DFT results

Zr2RuRh [Amm2]
functional: PBEsol
bulk modulus B: 184 GPa

Hf6Si2P [P-62m]
functional: PBEsol
bulk modulus B: 154 GPa

HfNiGe [F-43m]
functional: SevenNet-l3i5 (machine-learned potential)
bulk modulus B: 136 GPa

Pt5Se2S2 [Pc]
functional: PET-MAD-S 1.6 (machine-learned potential)
bulk modulus B: 140 GPa

GeSi13 [R3m]
functional: MACE-MPA-0 (machine-learned potential)
bulk modulus B: 85 GPa

TiP4 [Cmmm]
functional: r²SCAN
bulk modulus B: 105 GPa

Co5Si3 [Cmmm]
functional: PBEsol
bulk modulus B: 256 GPa

Mg6SSe5 [C2/m]
functional: HSE06
bulk modulus B: 69 GPa

K2HfH2F4 [Amm2]
functional: r²SCAN
bulk modulus B: 58 GPa

Sc3Cu2AgSe6 [P-31m]
functional: PBEsol
bulk modulus B: 83 GPa

Sc3Hf2ZrN6 [C2/m]
functional: PBEsol
bulk modulus B: 243 GPa

MgLaY [I4mm]
functional: PBEsol
bulk modulus B: 38 GPa